zinc blende Ge0.5Si0.5, Si-site Re, ordered structure, -1 charge state by GGA-PBEsol => on-site IFC of Re (isotropic) 20.8 eV/Å²
α-Al2O3 (R-3c), Re on Al's site, charge +1, 3 unpaired electrons by HSE => Re self-force constant along the softest principal axis 41.3 eV/Å², on-site force constant of Re along the intermediate principal axis 46.1 eV/Å², on-site spring constant k_max of rhenium in the direction of greatest stiffness 46.1 eV/Å²